DFT results

At the HSE level, Ga on Al's site next to a vacancy of N in wurtzite AlN (P63mc) (charge +2, spin 1/2, about Cs symmetry, nucleus: Al with 4 N at 1.88 to 1.89 Å, 3.13 Å from the atom with the most spin) (remark: the isotropic part lacks core polarization) shows a ²⁷Al Fermi contact coupling A$_{iso}$ of 10.8 MHz and a ²⁷Al dipolar hyperfine coupling b (A$_{∥}$ = a$_{iso}$ + 2b) of 0.40 MHz.
At the HSE level, Y$_\text{Al}$-Cl$_\text{O}$ in sapphire (Al$_{2}$O$_{3}$) (charge +2, spin 1/2, about C1 symmetry, nucleus: Al with 6 O at 1.84 to 1.98 Å, 1.87 Å from the atom with the most spin) (remark: the isotropic part lacks core polarization) shows a ²⁷Al Fermi contact coupling A$_{iso}$ of -17.4 MHz and a ²⁷Al dipolar hyperfine coupling b (A$_{∥}$ = a$_{iso}$ + 2b) of 0.90 MHz.